TaNbW2S8, sheet
functional: r2SCAN
remark: doubtful: it includes the strain energy of another functional's geometry
mixing enthalpy ΔH_mix with respect to NbWS₄ and TaWS₄ in the same 2D structure: -0.381 meV/atom